Computed values

- Pt₃Cu₄Zn (Immm, no. 71): the Boltzmann equation for a metal (on r2SCAN's electron-phonon coupling, with PBEsol's spin-orbit correction) r2SCAN electron mean free path at 300 K, including any spin-orbit correction 20.4 nm, phonon-limited electrical resistivity at 300 K 8.72 uOhm cm, ρ(300 K) for 8 nm × 8 nm wire (r2SCAN, SOC-corrected where applicable) 23.1 uOhm cm, electron transport relaxation time τtr at 300 K (Drude model, r2SCAN, incl. any SOC correction) 27.8 fs, ratio of worst-direction to best-direction resistivity in r2SCAN, after any SOC correction 1.85, ρph(300 K) along the best-conducting direction (r2SCAN, SOC-corrected where applicable) 6.35 uOhm cm
- VW (Cmmm, no. 65): the Boltzmann equation for a metal (on r2SCAN's electron-phonon coupling, with PBEsol's spin-orbit correction) r2SCAN electron mean free path at 300 K, including any spin-orbit correction 7.6 nm, phonon contribution to the electrical resistivity at 300 K at the r2SCAN level, with any spin-orbit coupling (SOC) correction included 9.57 uOhm cm, ρ(300 K) for 8 nm × 8 nm wire (r2SCAN, SOC-corrected where applicable) 15.5 uOhm cm, τ_Drude(300 K) 10.6 fs, ratio of worst-direction to best-direction resistivity in r2SCAN, after any SOC correction 1.08, ρph(300 K) along the best-conducting direction (r2SCAN, SOC-corrected where applicable) 9.25 uOhm cm
- Ti₄Hg₂ON (P3̄m1, no. 164): the Boltzmann equation for a metal (on r2SCAN's electron-phonon coupling, with PBEsol's spin-orbit correction) r2SCAN electron mean free path at 300 K, including any spin-orbit correction 6.5 nm, phonon-limited electrical resistivity at 300 K 33.96 uOhm cm, ρ(300 K) for 8 nm × 8 nm wire (r2SCAN, SOC-corrected where applicable) 43.5 uOhm cm, electron transport relaxation time τtr at 300 K (Drude model, r2SCAN, incl. any SOC correction) 13.6 fs, ratio of worst-direction to best-direction resistivity in r2SCAN, after any SOC correction 2.29, ρph(300 K) along the best-conducting direction (r2SCAN, SOC-corrected where applicable) 27.58 uOhm cm
- Ti₃TaC (C2/m, no. 12): the Boltzmann equation for a metal (on r2SCAN's electron-phonon coupling, with PBEsol's spin-orbit correction) r2SCAN electron mean free path at 300 K, including any spin-orbit correction 1.2 nm, phonon contribution to the electrical resistivity at 300 K at the r2SCAN level, with any spin-orbit coupling (SOC) correction included 167.92 uOhm cm, ρ(300 K) for 8 nm × 8 nm wire (r2SCAN, SOC-corrected where applicable) 164.0 uOhm cm, τ_Drude(300 K) 5.65 fs, ratio of worst-direction to best-direction resistivity in r2SCAN, after any SOC correction 1.57, ρph(300 K) along the best-conducting direction (r2SCAN, SOC-corrected where applicable) 140.61 uOhm cm
- ordered TiGe₀.₅Si₁.₅ (Pmmn, no. 59): phonons alone in r2SCAN, at 300 K r2SCAN electron mean free path at 300 K, including any spin-orbit correction 13.9 nm, phonon contribution to the electrical resistivity at 300 K at the r2SCAN level, with any spin-orbit coupling (SOC) correction included 19.71 uOhm cm
- Nb₂CuSi₂ (Immm, no. 71): phonons alone in r2SCAN, at 300 K r2SCAN electron mean free path at 300 K, including any spin-orbit correction 6.3 nm, phonon-limited electrical resistivity at 300 K 23.46 uOhm cm
- ZrNi₂Al₅ (I4/mmm, no. 139): phonons alone in r2SCAN, at 300 K r2SCAN electron mean free path at 300 K, including any spin-orbit correction 13.9 nm, phonon contribution to the electrical resistivity at 300 K at the r2SCAN level, with any spin-orbit coupling (SOC) correction included 13.62 uOhm cm
- ScTaC (Pmmn): the Boltzmann equation for a metal (on r2SCAN's electron-phonon coupling, with PBEsol's spin-orbit correction) r2SCAN electron mean free path at 300 K, including any spin-orbit correction 10.7 nm, phonon-limited electrical resistivity at 300 K 22.62 uOhm cm, ρ(300 K) for 8 nm × 8 nm wire (r2SCAN, SOC-corrected where applicable) 26.6 uOhm cm, electron transport relaxation time τtr at 300 K (Drude model, r2SCAN, incl. any SOC correction) 19.0 fs, ratio of worst-direction to best-direction resistivity in r2SCAN, after any SOC correction 5.70, ρph(300 K) along the best-conducting direction (r2SCAN, SOC-corrected where applicable) 14.13 uOhm cm
- TiNb₅C₄ (C2/m, no. 12): phonons alone in r2SCAN, at 300 K r2SCAN electron mean free path at 300 K, including any spin-orbit correction 5.8 nm, phonon contribution to the electrical resistivity at 300 K at the r2SCAN level, with any spin-orbit coupling (SOC) correction included 40.02 uOhm cm
- Y₆CN₂ (C2/m, no. 12): phonons alone in r2SCAN, at 300 K r2SCAN electron mean free path at 300 K, including any spin-orbit correction 4.7 nm, phonon-limited electrical resistivity at 300 K 49.81 uOhm cm
- Sc₂SbS (Pnma, no. 62): the Boltzmann equation for a metal (on r2SCAN's electron-phonon coupling, with PBEsol's spin-orbit correction) r2SCAN electron mean free path at 300 K, including any spin-orbit correction 8.4 nm, phonon contribution to the electrical resistivity at 300 K at the r2SCAN level, with any spin-orbit coupling (SOC) correction included 43.84 uOhm cm, ρ(300 K) for 8 nm × 8 nm wire (r2SCAN, SOC-corrected where applicable) 65.4 uOhm cm, τ_Drude(300 K) 22.3 fs, ratio of worst-direction to best-direction resistivity in r2SCAN, after any SOC correction 2.80, ρph(300 K) along the best-conducting direction (r2SCAN, SOC-corrected where applicable) 33.55 uOhm cm
- ScTeS (Cmcm, no. 63): the Boltzmann equation for a metal (on r2SCAN's electron-phonon coupling, with PBEsol's spin-orbit correction) r2SCAN electron mean free path at 300 K, including any spin-orbit correction 7.0 nm, phonon contribution to the electrical resistivity at 300 K at the r2SCAN level, with any spin-orbit coupling (SOC) correction included 36.37 uOhm cm, ρ(300 K) for 8 nm × 8 nm wire (r2SCAN, SOC-corrected where applicable) 16.4 uOhm cm, electron transport relaxation time τtr at 300 K (Drude model, r2SCAN, incl. any SOC correction) 10.4 fs, resistivity anisotropy ρ_max/ρ_min 13.53, ρel-ph (T = 300 K, lowest-resistivity direction) 14.03 uOhm cm